DFT results

With r²SCAN, we obtain for intermetallic Mg8Ir2Pt [Immm] an ω_p of 5.05 eV, an rms Fermi velocity ⟨v_F²⟩^(1/2) of 6.84 ×10⁵ m/s, a figure of merit ρ_0λ of 14.2 ×10⁻¹⁶ Ω m², a smallest principal plasma frequency of 4.44 eV, a maximum plasma frequency of 5.39 eV and a ρλ product along the best axis of 12.3 ×10⁻¹⁶ Ω m².
Calculations on intermetallic ZrPd12Bi3 [P4/mmm] with r²SCAN yield an ω_p of 3.06 eV, an rms Fermi velocity ⟨v_F²⟩^(1/2) of 2.78 ×10⁵ m/s, a figure of merit ρ_0λ of 17.2 ×10⁻¹⁶ Ω m², a smallest principal plasma frequency of 2.19 eV, a maximum plasma frequency of 3.42 eV and a ρλ product along the best axis of 14.4 ×10⁻¹⁶ Ω m².
With r²SCAN, we obtain for intermetallic Ca3Rh2Ag [P4/mmm] an ω_p of 4.80 eV, an rms Fermi velocity ⟨v_F²⟩^(1/2) of 6.95 ×10⁵ m/s, a figure of merit ρ_0λ of 15.6 ×10⁻¹⁶ Ω m², a smallest principal plasma frequency of 4.06 eV, a maximum plasma frequency of 5.13 eV and a ρλ product along the best axis of 13.4 ×10⁻¹⁶ Ω m².
Calculations on intermetallic Ag6ZnIn2 [P42/mnm] with r²SCAN yield an ω_p of 7.58 eV, an rms Fermi velocity ⟨v_F²⟩^(1/2) of 12.1 ×10⁵ m/s, a figure of merit ρ_0λ of 10.7 ×10⁻¹⁶ Ω m², a smallest principal plasma frequency of 7.55 eV, a maximum plasma frequency of 7.59 eV and a ρλ product along the best axis of 10.7 ×10⁻¹⁶ Ω m².
With r²SCAN, we obtain for Eu3Rh2B2N3 [I4/mmm] an ω_p of 3.39 eV, an rms Fermi velocity ⟨v_F²⟩^(1/2) of 2.54 ×10⁵ m/s, a figure of merit ρ_0λ of 15.1 ×10⁻¹⁶ Ω m², a smallest principal plasma frequency of 1.38 eV, a maximum plasma frequency of 4.04 eV and a ρλ product along the best axis of 11.5 ×10⁻¹⁶ Ω m².
Calculations on intermetallic La5AgGa4 [P4/mmm] with r²SCAN yield an ω_p of 2.89 eV, an rms Fermi velocity ⟨v_F²⟩^(1/2) of 3.92 ×10⁵ m/s, a figure of merit ρ_0λ of 26.9 ×10⁻¹⁶ Ω m², a smallest principal plasma frequency of 2.01 eV, a maximum plasma frequency of 3.25 eV and a ρλ product along the best axis of 21.3 ×10⁻¹⁶ Ω m².
Calculations on the scandium nickel germanide ScNi6Ge6 [P6/mmm] with r²SCAN yield an ω_p of 2.87 eV, an rms Fermi velocity ⟨v_F²⟩^(1/2) of 3.82 ×10⁵ m/s, a figure of merit ρ_0λ of 25.5 ×10⁻¹⁶ Ω m², a smallest principal plasma frequency of 2.20 eV, a maximum plasma frequency of 3.87 eV and a ρλ product along the best axis of 16.0 ×10⁻¹⁶ Ω m².
With r2SCAN+U, we obtain for the lanthanum copper nickel oxide La2CuNiO6 [R-3] an ω_p of 2.80 eV, an rms Fermi velocity ⟨v_F²⟩^(1/2) of 5.04 ×10⁵ m/s, a figure of merit ρ_0λ of 31.8 ×10⁻¹⁶ Ω m², a smallest principal plasma frequency of 2.79 eV, a maximum plasma frequency of 2.82 eV and a ρλ product along the best axis of 31.5 ×10⁻¹⁶ Ω m².
Calculations on ScZr [C2/m] with r²SCAN yield an ω_p of 3.01 eV, an rms Fermi velocity ⟨v_F²⟩^(1/2) of 2.59 ×10⁵ m/s, a figure of merit ρ_0λ of 15.8 ×10⁻¹⁶ Ω m², a smallest principal plasma frequency of 2.63 eV, a maximum plasma frequency of 3.33 eV and a ρλ product along the best axis of 13.4 ×10⁻¹⁶ Ω m².
With r²SCAN, we obtain for the silver zinc fluoride Ag4ZnF7 [C2/m] an ω_p of 1.30 eV, an rms Fermi velocity ⟨v_F²⟩^(1/2) of 1.51 ×10⁵ m/s, a figure of merit ρ_0λ of 50.8 ×10⁻¹⁶ Ω m², a smallest principal plasma frequency of 0.23 eV, a maximum plasma frequency of 1.92 eV and a ρλ product along the best axis of 27.5 ×10⁻¹⁶ Ω m².
With r²SCAN, we obtain for the hafnium zirconium nickel silicide HfZrNiSi2 [C2/m] an ω_p of 2.78 eV, an rms Fermi velocity ⟨v_F²⟩^(1/2) of 2.70 ×10⁵ m/s, a figure of merit ρ_0λ of 19.9 ×10⁻¹⁶ Ω m², a smallest principal plasma frequency of 2.54 eV, a maximum plasma frequency of 3.14 eV and a ρλ product along the best axis of 17.4 ×10⁻¹⁶ Ω m².
With r²SCAN, we obtain for the lanthanum manganese tin germanide LaMn6Sn4Ge2 [P6/mmm] an ω_p of 3.57 eV, an rms Fermi velocity ⟨v_F²⟩^(1/2) of 3.88 ×10⁵ m/s, a figure of merit ρ_0λ of 17.3 ×10⁻¹⁶ Ω m², a smallest principal plasma frequency of 3.22 eV, a maximum plasma frequency of 3.74 eV and a ρλ product along the best axis of 16.0 ×10⁻¹⁶ Ω m².
Calculations on LaSnS3 [Pnma] with r²SCAN yield an ω_p of 2.08 eV, an rms Fermi velocity ⟨v_F²⟩^(1/2) of 3.41 ×10⁵ m/s, a figure of merit ρ_0λ of 41.9 ×10⁻¹⁶ Ω m², a smallest principal plasma frequency of 1.58 eV, a maximum plasma frequency of 2.33 eV and a ρλ product along the best axis of 33.7 ×10⁻¹⁶ Ω m².
Calculations on intermetallic TmPdZn [Pnma] with r²SCAN yield an ω_p of 4.25 eV, an rms Fermi velocity ⟨v_F²⟩^(1/2) of 5.64 ×10⁵ m/s, a figure of merit ρ_0λ of 16.4 ×10⁻¹⁶ Ω m², a smallest principal plasma frequency of 3.10 eV, a maximum plasma frequency of 5.04 eV and a ρλ product along the best axis of 11.1 ×10⁻¹⁶ Ω m².
With r²SCAN, we obtain for intermetallic TiNbPdCu [P4mm] an ω_p of 4.26 eV, an rms Fermi velocity ⟨v_F²⟩^(1/2) of 4.19 ×10⁵ m/s, a figure of merit ρ_0λ of 11.9 ×10⁻¹⁶ Ω m², a smallest principal plasma frequency of 3.58 eV, a maximum plasma frequency of 4.56 eV and a ρλ product along the best axis of 10.2 ×10⁻¹⁶ Ω m².
Calculations on the nickel cobalt manganese telluride NiCo2MnTe6 [R3] with r²SCAN yield an ω_p of 2.86 eV, an rms Fermi velocity ⟨v_F²⟩^(1/2) of 4.30 ×10⁵ m/s, a figure of merit ρ_0λ of 28.6 ×10⁻¹⁶ Ω m², a smallest principal plasma frequency of 2.58 eV, a maximum plasma frequency of 3.34 eV and a ρλ product along the best axis of 24.0 ×10⁻¹⁶ Ω m².
Calculations on intermetallic RhPtIn [P63/mmc] with r²SCAN yield an ω_p of 3.78 eV, an rms Fermi velocity ⟨v_F²⟩^(1/2) of 3.79 ×10⁵ m/s, a figure of merit ρ_0λ of 15.5 ×10⁻¹⁶ Ω m², a smallest principal plasma frequency of 3.02 eV, a maximum plasma frequency of 4.96 eV and a ρλ product along the best axis of 9.81 ×10⁻¹⁶ Ω m².
With r²SCAN, we obtain for intermetallic BaNi3Zn2 [P6/mmm] an ω_p of 4.40 eV, an rms Fermi velocity ⟨v_F²⟩^(1/2) of 5.73 ×10⁵ m/s, a figure of merit ρ_0λ of 15.2 ×10⁻¹⁶ Ω m², a smallest principal plasma frequency of 3.07 eV, a maximum plasma frequency of 6.26 eV and a ρλ product along the best axis of 8.22 ×10⁻¹⁶ Ω m².
Calculations on intermetallic Ca2YMg6 [P6/mmm] with r²SCAN yield an ω_p of 4.17 eV, an rms Fermi velocity ⟨v_F²⟩^(1/2) of 4.83 ×10⁵ m/s, a figure of merit ρ_0λ of 15.0 ×10⁻¹⁶ Ω m², a smallest principal plasma frequency of 3.80 eV, a maximum plasma frequency of 4.82 eV and a ρλ product along the best axis of 11.1 ×10⁻¹⁶ Ω m².
With r²SCAN, we obtain for intermetallic Sc2Pd5Ag [Pbam] an ω_p of 4.04 eV, an rms Fermi velocity ⟨v_F²⟩^(1/2) of 6.75 ×10⁵ m/s, a figure of merit ρ_0λ of 21.6 ×10⁻¹⁶ Ω m², a smallest principal plasma frequency of 3.73 eV, a maximum plasma frequency of 4.19 eV and a ρλ product along the best axis of 20.6 ×10⁻¹⁶ Ω m².
With r²SCAN, we obtain for intermetallic Cu4Zn [I4/m] an ω_p of 9.34 eV, an rms Fermi velocity ⟨v_F²⟩^(1/2) of 12.0 ×10⁵ m/s, a figure of merit ρ_0λ of 6.81 ×10⁻¹⁶ Ω m², a smallest principal plasma frequency of 9.31 eV, a maximum plasma frequency of 9.35 eV and a ρλ product along the best axis of 6.80 ×10⁻¹⁶ Ω m².
With r²SCAN, we obtain for intermetallic In2Sn [R-3m] an ω_p of 8.11 eV, an rms Fermi velocity ⟨v_F²⟩^(1/2) of 13.3 ×10⁵ m/s, a figure of merit ρ_0λ of 10.6 ×10⁻¹⁶ Ω m², a smallest principal plasma frequency of 7.19 eV, a maximum plasma frequency of 8.53 eV and a ρλ product along the best axis of 9.88 ×10⁻¹⁶ Ω m².
With r²SCAN, we obtain for the tantalum chromium boride TaCrB4 [P6/mmm] an ω_p of 3.67 eV, an rms Fermi velocity ⟨v_F²⟩^(1/2) of 4.73 ×10⁵ m/s, a figure of merit ρ_0λ of 19.7 ×10⁻¹⁶ Ω m², a smallest principal plasma frequency of 3.33 eV, a maximum plasma frequency of 3.83 eV and a ρλ product along the best axis of 18.0 ×10⁻¹⁶ Ω m².
Calculations on the chromium tin selenide CrSnSe2 [R-3m] with r²SCAN yield an ω_p of 4.08 eV, an rms Fermi velocity ⟨v_F²⟩^(1/2) of 6.61 ×10⁵ m/s, a figure of merit ρ_0λ of 23.8 ×10⁻¹⁶ Ω m², a smallest principal plasma frequency of 1.30 eV, a maximum plasma frequency of 4.91 eV and a ρλ product along the best axis of 16.4 ×10⁻¹⁶ Ω m².